compound & space group & system & functional & remark & result \\
\hline
(101) face of alpha-cristobalite SiO$_{2}$ carrying 4.9 hydroxyls per square nanometre as single silanols & - & N atom (in C12H34N4Zr; bonded to H, 2 C and Zr; donating an H bond to O) of reacted Zr(NEtMe)4 (turned into C12H34N4Zr (with H2 from the slab, on O)), surface coverage 0.61 nm⁻² & PBEsol ΔSCF on r2SCAN+rVV10 geometries & not checked against measurements; other products may be lower & shift in nitrogen 1s binding energy from that of nitrogen bonded to 2 C and Zr in gaseous tetrakis(ethylmethylamino)zirconium 2.10 eV \\
zinc-blende InSb & F-43m & Sn on In's site & r2SCAN+rVV10 with HSE06 band edges & this method missed its lab check & maximum stable charge state 1 e; q$_{min}$ (lowest stable charge state) 0.00 e \\
rhombohedral ZnInGaO$_{4}$ & R3m, #160 & P$_{O}$, ordered structure, O site coordinated by 3 Ga and 1 Zn, +1 charge state, P relaxed off-center, electron-phonon scattering neglected, directionally averaged & HSE06 (partly with r2SCAN force constants) + T-matrix and Boltzmann transport & the same calculation in r2SCAN missed its lab check on dopants that give free carriers; the defect's scattering is probably a little low; the real, disordered material conducts heat much less well & lattice thermal conductivity at 300 K for a defect concentration of 1 × 10¹⁷ cm⁻³ 25.4 W m-1 K-1; κ$_{L}$ at 300 K with 1 × 10¹⁸ defects/cm³ 25.3 W m-1 K-1; lattice thermal conductivity κ$_{l}$ (300 K, 1e19 defects/cm³) 24.1 W m-1 K-1; 300 K lattice thermal conductivity at a defect density of 1E20 cm-3 18.5 W m-1 K-1; phonon thermal conductivity at 300 K and a defect density of 1 × 10²¹ cm⁻³ 9.83 W m-1 K-1 \\
SiClF$_{3}$(a) → SiF$_{3}$(a) + Cl(a) on the (110) face of CsCl-prototype RuSi terminated by both Ru and Si & - & - & RPBE//rev-vdW-DF2 & not checked against measurements & surface reaction energy ΔE, each adsorbate in its own cell -0.29 eV \\
amorphous HfO$_{2}$ surface with an OH density of 6.7 nm⁻² & - & tetrakis(ethylmethylamido)hafnium adsorbed on a full inhibitor layer of aniline (bound by aniline + OH* → C6H6N* + H2O; 4.2 per nm²), less one molecule per cell,, supercell area of 1.19 nm² & optB88-vdW//r2SCAN+rVV10 & not checked against measurements; crowded by its periodic images; one patch of a glass that a learned potential made & adsorption energy for molecular (undissociated) adsorption, negative if favourable -1.29 eV \\
β-Si3N4 & P63/m & Ge on N's site, in its lowest form at each charge & HSE & not checked against measurements & relaxation volume for q = -1, E$_{F}$ at the VBM 12.4 Å³; defect relaxation volume in charge state -1 at E$_{F}$ = E$_{CBM}$ 10.2 Å³; strain derivative of the defect formation energy, dE_f/dε, for biaxial tension in the (001) plane, q = -1, E$_{F}$ at the VBM -260 meV/%; strain derivative of the defect formation energy for uniaxial stress along [100] (tensile strain positive), charge state -1, E$_{F}$ at the VBM, minimum over defect orientations -228 meV/%; max ∂E$_{form}$/∂ε for [100] uniaxial stress, tension positive, maximum taken over orientations, charge state q = -1, ε$_{F}$ = VBM 115 meV/% \\
amorphous In-Ga-Zn oxide (In:Ga:Zn = 1:1:2) & - & H atom (neighbours Zn at 1.69 Å (which has 4 O), Zn at 1.71 Å (3 O); nearest O at 2.67 and 2.69 Å) at an O vacancy holding two H (charge 0; as two H on metals; the missing O was bonded to 1 In and 3 Zn; nearest metals Zn at 1.8 Å, In at 2.1 Å, Zn at 2.1 Å, Zn at 2.6 Å and Zn at 3.5 Å) & HSE06 on r2SCAN geometries & such values missed their lab check, which had only other elements; a learned potential made the glass & ²H NMR quadrupolar coupling parameter C_Q 0.073 MHz; electric field gradient asymmetry parameter 0.09 \\
clean (0001) surface of ruthenium & - & reaction Ru(dmpd)2 → C14H21Ru* + H* (by C-H scission; Ru(dmpd)2 = bis(2,4-dimethylpentadienyl)ruthenium) at a full inhibitor layer of aniline (bound by aniline → C6H6N* + ½ H2; 1.9 per nm²), less one molecule per cell,, surface cell area 1.57 nm², p = 10 Pa & transition-state theory on rev-vdW-DF2//r2SCAN+rVV10 & not checked against measurements; with estimated vibrations & lg(r$_{net}$ / s⁻¹) per site, competing pathways excluded, T = 150 °C 4.2; lg(r$_{net}$ / s⁻¹) per site, competing pathways excluded, T = 250 °C 4.1; lg(r$_{net}$ / s⁻¹) per site, competing pathways excluded, T = 350 °C 4.1 \\
isolated neutral Li–W diatomic system & - & ΔE = E$_{pair}$ − ΣE_atom, lowest electronic state identified & scalar-relativistic MP2 & not checked against measurements; lacks spin-orbit coupling, which matters here; less sure, as one determinant describes the pair poorly & interatomic potential at 1.6 Å 3.099 eV; interatomic potential at 2.2 Å -0.684 eV \\
MoCp(CO)2(NO) adsorbed on Mo(110) precovered with 1.1 (Cp) per nm² & - & 1.75 nm² cell & rev-vdW-DF2 & this method missed its lab check on clean surfaces; it may split as it lands & energy of adsorption (negative = exothermic) -6.23 eV \\
hexagonal MoTe$_{2}$ & - & Sn$_{Te}$ & r2SCAN+rVV10 & - & number of unpaired electrons in the 0 charge state 0.0; number of unpaired electrons in the -1 charge state 1; number of unpaired electrons in the -2 charge state 0.0; m$_{loc}$(Sn), q = -1, PAW-sphere projection 0.23 Bohr magnetons \\
interstitial oxygen in amorphous indium gallium zinc oxide (In:Ga:Zn = 3:1:1) & - & peroxo site, q = 0 geometry: d(O–Ga) = 1.89 Å, d(O–In) = 2.23 Å, d(O′–Zn) = 2.03 Å, d(O′–In) = 2.24 Å & HSE06 (relaxed in HSE06) & a learned potential made the glass; not checked against measurements, and a related check on crystals missed; one site in one model & effective correlation energy U_eff -1.27 eV \\
amorphous Ga$_{2}$O$_{3}$ & - & O atom (bonded to 4 Ga; 3.37 Å from the defect) at interstitial H (charge +1; as a hydroxyl; nearest metals Ga at 2.4 Å, Ga at 2.5 Å, Ga at 3.0 Å, Ga at 3.3 Å and Ga at 3.4 Å) & r²SCAN & such values missed their lab check; a learned potential made the glass & ¹⁷O C_Q 2.49 MHz; electric field gradient asymmetry parameter 0.68 \\
the gas-phase dissociation GeFI3 → GeFI2 + I & - & - & CCSD(T)//ωB97X-D3(BJ) & not checked against measurements & BDE(0 K) 2.40 eV \\
zinc-blende InP & F-43m & O on P's site, in its lowest form at each charge & HSE & - & relaxation volume in charge state 0 -19.1 Å³; rate of change of formation energy with (001) in-plane biaxial tensile strain at charge 0 77 meV/%; ∂E$_{form}$/∂ε for [110] uniaxial loading with free lateral relaxation, tensile strain positive, charge 0 38 meV/% \\
CH$_{3}$CH$_{2}$CH$_{2}$CH on Ir(211) & - & - & RPBE//rev-vdW-DF2 & the same calculation in rev-vdW-DF2 missed its lab check & ΔE$_{f}$ [CH$_{4}$(g)/H$_{2}$(g) reference] 2.87 eV \\